First-principles data

gas-phase reaction As(OEt)3 → AsH(OEt)2 + MeCHO by ωB97M-V//PBE0-D3(BJ) (remark: not checked against measurements) => reaction enthalpy at 298 K 105.4 kJ/mol, Gibbs energy of reaction at 298 K and 1 bar 53 kJ/mol, Gibbs energy of reaction at 500 K and 1 bar 15 kJ/mol, Gibbs energy of reaction at 700 K and 1 bar -23 kJ/mol
clean Mo(110) single-crystal surface, ordered monolayer of the alkyne C12H5F17 (R-C≡CH → RCC* + ½ H2, R = 1H,1H,2H,2H-perfluorodecyl) by BEEF-vdW on rev-vdW-DF2 geometries (remark: not checked against measurements; a small difference, which magnifies errors) => reaction energy per added molecule (on going from 2.38 to 2.86 per nm², negative if favourable) -4.0 eV, reaction energy per added molecule (on going from 2.86 to 3.58 per nm², negative if favourable) -3.8 eV
methylated amorphous SiO2 (a model of SiOCH), with 2.8 Si-CH3 and 1.4 OH per nm², reaction [C2H3O2]* + MoCl5 → Cl* + [C2H3O2]MoCl4 at a full inhibitor layer of acetic acid (bound by AcOH + OH* → C2H3O2* + H2O; 0.7 per nm²), 1.45 nm² cell, gas at 10 Pa by transition-state theory on r2SCAN+rVV10 (remark: not checked against measurements; from a constrained structure, not a true saddle; one patch of a glass that a learned potential made; the slab may have a lower form; with estimated vibrations) => log10 of the net rate per site in s⁻¹, ignoring competing reactions (250 °C) -7.7, log10 of the net rate per site in s⁻¹, ignoring competing reactions (400 °C) -6.2, log10 of the net rate per site in s⁻¹, ignoring competing reactions (550 °C) -5.2
V$_3$B$_2$ [P4/mbm], (100) single crystal, in-plane transport perpendicular to [001], fully diffuse surface scattering (p = 0) by r2SCAN + a Boltzmann size-effect model (remark: not checked against measurements; its bulk resistivity comes from a calculation that missed its lab check) => square-wire resistivity at 295 K (5 nm wide) 57.3 μΩ cm, square-wire resistivity at 295 K (10 nm wide) 34.2 μΩ cm, square-wire resistivity at 295 K (20 nm wide) 22.6 μΩ cm
isolated neutral F–Lu atom pair, lowest electronic state found, positive when Lu carries the partial positive charge by scalar-relativistic r2SCAN => dipole moment (1.1 Å apart) -3.30 D, dipole moment (1.2 Å apart) -2.20 D, dipole moment (1.3 Å apart) -1.33 D, dipole moment (1.4 Å apart) -0.64 D, dipole moment (1.5 Å apart) -0.07 D, dipole moment (1.6 Å apart) 0.46 D
m-HfO$_2$, interstitial Co atom, charge +2, spin 1/2, about Ci symmetry, nucleus: O with 4 Hf at 2.16 to 2.27 Å, 2.61 Å from the atom with the most spin, mean of 2 alike by r2SCAN on HSE06 geometries => quadrupole coupling eQVzz/h of ¹⁷O 1.19 MHz, net spin on the atom (in its Voronoi cell) 0.029 electrons
reaction Rh(CH2CHCHCH2)(Cp)* + H* → Rh(CH2CHCHCH2)* + CpH* on Rh(211) by rev-vdW-DF2 (remark: this method puts whole depositions too far uphill) => reaction energy (each species adsorbed separately) -0.89 eV
O-atom transfer CrO$_2$Cl$_2$(g) + CO(g) → CrOCl$_2$(g) + CO$_2$(g) by ωB97X-D3(BJ) => Hirshfeld charge on the Cr in the first product 0.68 e, C-O distance (new bond in the second product) 1.16 Å, C-O Mayer bond order (new bond in the second product) 2.11, Hirshfeld charge on the C in the second product 0.35 e
tetragonal polymorph of ZrO$_2$ (P42/nmc) with cerium replacing 6.25% of the host cations, in-plane cell vectors of the polar phase's (111) plane scaled by -1% biaxial strain, own orientation of lowest energy, one special quasi-random Zr$_{30}$Ce$_2$O$_{64}$ cell by r²SCAN (remark: the same calculation in r2SCAN+rVV10 missed its lab check) => mean static permittivity (at fixed strain) 58.4, static permittivity normal to the film (at fixed strain, with its fourfold axis at about 55° to the film's normal) 77.1, lowest principal static permittivity (at fixed strain) 19.3, middle principal static permittivity (at fixed strain) 52.9, highest principal static permittivity (at fixed strain) 102.9
perovskite polymorph of SrSnO$_3$, (110)-oriented film under -2% biaxial strain, Pnma phase, pseudocubic axes with a ≤ b by LDA (remark: not checked against measurements) => lattice constant a 4.005 Å, lattice constant b 4.005 Å, lattice constant c 3.926 Å, volume per formula unit 62.93 Å³, mean bond angle at the anions that join octahedra 154.8 degrees, largest deviation of a cell angle from 90° 2.3 degrees
hydroxyl-covered anatase TiO$_2$(001) with a terminal OH density of 4.7 × 10¹⁴ cm⁻², S atom (bonded to H and C, and to Ti of the surface) of intact adsorbed EtSH, 0.78 nm⁻² coverage by r2SCAN+rVV10 (remark: the real surface's full reconstruction is left out) => bond length S-H 1.35 Å, bond length S-C 1.83 Å, bond length S-Ti (to the surface) 2.73 Å, height above the adsorbate-free surface's top heavy atom 1.0 Å
Mo(NMe2)4 adsorbed on bare RuO2(110), coverage 0.85 per nm², reacted: split into MoC6H18N3 (on O and Ru) and C2H6N (on Ru), 1 Mo-N and 1 C-H bonds opened and 1 N-H bond formed by vdW-DF2 (remark: the same calculation in r2SCAN+rVV10 missed its lab check; other products may be lower) => reactive adsorption energy from the gas (negative if exothermic) -4.62 eV
amorphous oxide with a metal composition of In:Ga:Zn = 2:2:1, O atom (bonded to 3 Ga; 2.68 Å from the defect) at interstitial H (charge -1; as H on metal; nearest metals Ga at 1.8 Å, In at 2.0 Å, In at 2.7 Å, In at 3.0 Å and Ga at 3.0 Å) by r²SCAN (remark: not checked against measurements; a learned potential made the glass; usually not the lowest form at this charge; without the cell's charged background, about 0.2 eV higher per unit of positive charge; with the core hole its sign may differ) => initial-state O 1s binding-energy shift (relative to its element's mean in the defect-free film) 0.01 eV, initial-state O 1s binding-energy shift (relative to the same atom without the defect) -0.03 eV
clean (110) facet of W, reaction [S]* + Ru(tmm)(CO)3 → [S]Ru(tmm)(CO)2* + CO (Ru(tmm)(CO)3 = tricarbonyl(trimethylenemethane)ruthenium) at a full inhibitor layer of butanethiol (bound by BuSH → C4H9* + S* + ½ H2; 2.7 per nm²), less one molecule per cell,, lateral cell area 1.48 nm², under 10 Pa of gas by transition-state theory on optB88-vdW//r2SCAN+rVV10 (remark: not checked against measurements; a lower path may exist; an upper limit; assumes that the by-product leaves freely; from a constrained structure, not a true saddle; other bonds change too; the final products' energy is unknown; the top may be a constrained point on the way into the layer; with estimated vibrations) => log10 of the net rate per site in s⁻¹, ignoring competing reactions (150 °C) -21.4, log10 of the net rate per site in s⁻¹, ignoring competing reactions (250 °C) -14.7, log10 of the net rate per site in s⁻¹, ignoring competing reactions (350 °C) -10.2
a-Al$_2$O$_3$ slab with 7.2 surface OH per nm², reaction O-H* + HfCp2Cl2 → O-Hf(C5H5)2Cl* + HCl (HfCp2Cl2 = dichlorobis(cyclopentadienyl)hafnium), lateral cell area 1.11 nm², under 10 Pa of gas by transition-state theory on ωB97M-V//r2SCAN+rVV10 (remark: not checked against measurements; one patch of a glass that a learned potential made; the slab has a lower form; with estimated vibrations) => Arrhenius activation energy of desorption of the gaseous product (250 °C) 0.22 eV, log10 of the rate constant of desorption of the gaseous product in s⁻¹ (250 °C) 12.6
Aurivillius-phase SrBi$_2$Ta$_2$O$_9$ [Cmc2$_1$], Hf-on-Bi substitution by DD-RSH-CAM => distance from the Hf atom to its nearest neighbour, O (charge +1) 1.93 Å, displacement of the Hf atom from the lattice site (charge +1) 0.31 Å
CHNH$_2$* → NH$_2$* + CH* on Ni-terminated δ-Ni$_2$Si(100) (b < a < c) by optB88-vdW//rev-vdW-DF2 (remark: the same calculation in rev-vdW-DF2 missed its lab check) => activation barrier from the adsorbed reactant 1.38 eV
gas-phase elimination of the OH⁻ anion from Re(OH)$_4$⁻ to leave Re(OH)$_3$ by ωB97M-V//ωB97X-D3(BJ) (remark: not checked against measurements; a ground state's spin is unsure) => dissociation energy at 0 K 3.37 eV
amorphous In-Ga-Zn oxide (In:Ga:Zn = 2:1:2), mean spectrum of 32 random O atoms, defect-free, 1 eV broadening, energy scale calibrated to ZnO's measured peak by r2SCAN with half a core hole (remark: such values missed their lab check; a learned potential made the glass) => onset of the O K-edge absorption (where the cross-section reaches 0.25 Mb) 531.68 eV, centroid of the O K-edge absorption (over 528 to 548 eV) 538.72 eV, peak energy of the O K-edge absorption (1st of 2 peaks) 534.7 eV, peak energy of the O K-edge absorption (2nd of 2 peaks) 537.5 eV
interstitial Al solute atom in hydrogenated amorphous silicon carbonitride SiCN:H (21% H), charge state 0, averaged over cells by r²SCAN (remark: the glass is a bond-switching model; charge or spin leaves the guest in some cells) => Bader charge of Al (at the transition state of migration) 1.73 e, net spin moment (at the transition state of migration) 1 μB, distance from Al to its nearest atom (at the transition state of migration) 1.86 Å, strain energy of the glass (at the transition state of migration) 4.72 eV
single niobium adatom on suspended monolayer MoSe$_2$ (1H polytype) without defects, activated state for permeation through the membrane by r2SCAN+rVV10 => deformation energy of the sheet 2.92 eV
gas-phase ion-pair formation e⁻ + HfI(NMe2) → Hf(NMe2)⁺ + I⁻ + e⁻ by B2GP-PLYP-D3(BJ)//ωB97X-D3(BJ) (remark: not checked against measurements) => thermochemical threshold energy at 0 K 6.73 eV
WSi$_2$ [I4/mmm], Mo diffusion by exchange with a vacancy, replacing tungsten, with a tungsten-site vacancy as its partner by optB86b-vdW on r2SCAN geometries (remark: the same calculation in r2SCAN missed its lab check; may not be converged with the cell's size; a structure wasn't relaxed in its final electronic state; an upper bound) => activation energy of diffusion at a fixed vacancy concentration 6.64 eV
substitutional Ta atom in the top layer of Ti(0001) by rev-vdW-DF2 (remark: this method missed its lab check on pure metals; magnetic, but relaxed without spin; reference state: magnetic, but relaxed without spin) => segregation energy (from the like site 4.5 Å deep, negative if this site is favored) 0.15 eV
trivalent silicon defect bonded to three oxygen atoms near the SiO$_2$/Si(001) interface in model 3, 3.6 Å into the amorphous SiO2 from interface 2, total charge 0, reaction: Si• + HCl → Si-Cl + H by r2SCAN+rVV10 + transition-state theory with a kT/h prefactor (remark: one path at one site in one model; the released atom ends up bonded, not free; not checked against measurements) => log10 of the zero-point-corrected forward rate per second (at 125 °C) 7.3, log10 of the zero-point-corrected forward rate per second (at 400 °C) 9.8
dissociative electron ionisation of an isolated GaFI$_2$ molecule into GaFI⁺, atomic iodine and 2 outgoing electrons by CCSD(T)//ωB97X-D3(BJ) (remark: not checked against measurements) => thermochemical threshold energy at 0 K 10.90 eV
gaseous GaCl2(NEt2)⁻, doublet, anion of: dichloro(diethylamido)gallium by ωB97X-D3(BJ) => Hirshfeld charge on the Ga atom 0.17 e, Hirshfeld charge on each Cl atom -0.39 e, Hirshfeld charge on the diethylamido ligand -0.40 e, Hirshfeld spin population on the Ga atom 0.66, Hirshfeld spin population on each Cl atom 0.10, Hirshfeld spin population on the diethylamido ligand 0.14
Ru(0001) under 1.5% of biaxial compression by RPBE => work function 4.9 eV
fluorine-passivated wurtzite ZnO(10-10) with 11.9 fluorine atoms per nm², reaction ZnBr2* → Zn vacancy + ZnBr2(g) at a top Zn atom (originally bonded to 4 F and 1 O), 1.34 nm² supercell by ωB97M-V//r2SCAN+rVV10 (remark: not checked against measurements; a state may be metastable; the surface is metastable, as it has a lower form) => desorption energy of the etch product 2.28 eV
CoSi$_2$ [Fm-3m], interstitial Mg atom by r²SCAN => Bader charge of Mg 1.63 e, magnetic moment of Mg 0.0 μB, relaxation volume 11.6 Å³, shortest Mg-Si distance 2.47 Å, shortest Mg-Co distance 2.62 Å
wurtzite Al0.67Sc0.33N with B on 8.33% of the cation sites, stress-free, one quasi-random Al28Sc16B4N48 cell by LDA (remark: the same calculation in r2SCAN+rVV10 missed its lab check) => optical permittivity perpendicular to c 5.56, optical permittivity along c 5.86
InGaZnO$_4$ [P2/m], Si–vacancy complex (Si$_{\mathrm{Ga}}$–v$_{\mathrm{O}}$), Ga and Zn ordered in rows, charge +1, on the O site with 2 Ga at 1.88 to 2.15 Å and 2 Zn at 1.97 Å, atom: Si with 4 O at 1.63 to 1.66 Å, part of the defect by HSE06 ΔSCF on r2SCAN geometries (remark: such values missed their lab check; the frozen core may make Si's shifts 10 to 20% too large) => core-level Si 2p binding-energy shift (relative to Si on Ga's site at charge +1) -0.05 eV